Simulation summary

r²SCAN run on Re2IrB6 (Pmmn) finished: shear modulus = 214 GPa, Young's modulus = 525 GPa
r²SCAN, with independent particles run on Ir3Ge2Te (P21/m) finished: film's extinction coefficient k at 193 nm = 2.20, film's refractive index n at 193 nm = 1.99, thickness for an optical density of 3 at 193 nm = 48 nm
r²SCAN run on tetragonal Sc2MgIr2Sb2 (P-4m2, tetragonal) finished: bulk modulus = 131 GPa
PBEsol run on rhombohedral beryllium silicate (R-3, rhombohedral), temperature: 300 finished: lattice thermal conductivity in its best direction at 300 K by the Boltzmann equation in PBEsol = 75.83 W/(m K), mean lattice thermal conductivity with one isotope of each element at 300 K by the Boltzmann equation in PBEsol = 56.68 W/(m K), share of the heat-carrying phonons' scattering that is by four-phonon collisions at 300 K by the Boltzmann equation in PBEsol = 3.0 %, free path beyond which half of the heat is carried at 300 K by the Boltzmann equation in PBEsol = 166.6 nm, lattice thermal conductivity along a at 300 K by the Boltzmann equation in PBEsol = 46.42 W/(m K), lattice thermal conductivity along b at 300 K by the Boltzmann equation in PBEsol = 46.42 W/(m K)
HSE06 run on rhombohedral Na4BeN2 (R-3m, rhombohedral) finished: calculated band gap = 1.27 eV
r²SCAN run on triclinic MgNb3O8 (P1, triclinic) (remark: the magnetic order is undecided) finished: net moment = 0.08 μB per atom
r²SCAN+rVV10 run on rhombohedral selenium(IV) oxide (R-3, rhombohedral) finished: energy of formation = -0.71 eV per atom [lab value: SeO2 (P42/mbc): formation enthalpy = -225.4 kJ/mol (298 K)]
r²SCAN+rVV10, harmonic run on NaBaP (P-62m), element: Ba finished: root-mean-square displacement of Ba along one axis at 298 K by r2SCAN with dispersion forces = 0.108 Å